Computed values

Calculations on Hf4SnPbAs6 [I-42m] (+1.6% (100) biaxial strain, out-of-plane dimension fixed) with SevenNet-l3i5 (machine-learned potential) yield an E_strain of 8.069 meV atom⁻¹ and a mean in-plane stress (negative in compression) of 3.828 GPa. Calculations on In3Ga2AsSb4 [R3m] (ε_[0001] = -2.25%, uniaxial) with LDA yield an E_strain of 4.072 meV atom⁻¹ and a tension-positive uniaxial stress of -1.928 GPa. Calculations on Au3Cu [Pm-3m] (ε = -4.5% along [111], all other strain components zero) with GGA-PBEsol yield an E_strain of 24.74 meV atom⁻¹ and a tension-positive uniaxial stress of -13.12 GPa. With CHGNet 0.3.0 (machine-learned potential), we obtain for Fe2Al3Ga [C2] (biaxially strained by -0.5% in the (001) plane) an E_strain of 0.457 meV atom⁻¹ and a mean in-plane stress (negative in compression) of -1.155 GPa. Calculations on TiSi2C3 [P63mc] (ε_[0001] = +2%, uniaxial) with PET-MAD-S 1.6 (machine-learned potential) yield an E_strain of 5.332 meV atom⁻¹ and a tension-positive uniaxial stress of 7.754 GPa. Calculations on GaAl3P2Sb2 [P-4m2] (ε_[001] = +1%, uniaxial) with rev-vdW-DF2 yield an E_strain of 0.517 meV atom⁻¹ and a tension-positive uniaxial stress of 0.651 GPa. With bond-order (force field), we obtain for CdSe (cadmium selenide) [P42/mnm] (sheared by +3.6% between the [110] and [001] axes) an E_strain of 1.818 meV atom⁻¹ and a shear stress component of 0.552 GPa. With r²SCAN+rVV10, we obtain for SnZnS2 [R3m] (biaxially strained by -0.75% in the (0001) plane) an E_strain of 1.194 meV atom⁻¹ and a mean in-plane stress (negative in compression) of -0.966 GPa. With MACE-MPA-0 (machine-learned potential), we obtain for Mg2NbPd3 [P4/mmm] (biaxially strained by +1% in the (100) plane) an E_strain of 1.985 meV atom⁻¹ and a mean in-plane stress (negative in compression) of 1.967 GPa. With r²SCAN, we obtain for SbNbO4 [Cmc21] (biaxially strained by +1.6% in the (001) plane) an E_strain of 4.894 meV atom⁻¹ and a mean in-plane stress (negative in compression) of 3.479 GPa. Calculations on In2AlGaAs2Sb2 [Pm] (+3% (001) biaxial strain, out-of-plane dimension fixed) with GGA-PBEsol yield an E_strain of 18.53 meV atom⁻¹ and a mean in-plane stress (negative in compression) of 3.296 GPa. Calculations on rhombohedral potassium niobate [R3m] (biaxially strained by +0.5% in the (10-10) plane) with r²SCAN yield an E_strain of 0.248 meV atom⁻¹ and a mean in-plane stress (negative in compression) of 0.839 GPa. With GGA-PBEsol, we obtain for Al2AsSb [P3m1] (biaxially strained by -3.6% in the (10-10) plane) an E_strain of 26.87 meV atom⁻¹ and a mean in-plane stress (negative in compression) of -4.606 GPa. With LDA, we obtain for Cd2ZnSeTe2 [I-4m2] (sheared by +1.2% between the [001] and [100] axes) an E_strain of 0.333 meV atom⁻¹ and a shear stress component of 0.307 GPa. With EAM (force field), we obtain for TiTa4Mo [C2/m] (-0.75% uniaxial strain along [100]) an E_strain of 0.475 meV atom⁻¹ and a tension-positive uniaxial stress of -1.153 GPa. Calculations on InGa3Sb3As [Pmm2] (ε_[100] = -0.75%, uniaxial) with r²SCAN yield an E_strain of 0.416 meV atom⁻¹ and a tension-positive uniaxial stress of -0.625 GPa.